Computed values

Compound	System	Theory	Remark	Work function of the uncoated surface [eV]
pristine (111) facet of Cu	ordered monolayer of the thiol C11H25NS (R-SH → RS* + ½ H2, R = 11-aminoundecyl), 5.21 molecules/nm², 2 per cell	r²SCAN+rVV10 on rev-vdW-DF2 geometries	not checked against measurements	4.95
pristine (110) facet of Mo	ordered monolayer of the carboxylic acid C5H10O2 (R-COOH → RCOO* + ½ H2, R = butyl), 4.09 molecules/nm², 2 per cell	BEEF-vdW on rev-vdW-DF2 geometries	not checked against measurements	4.79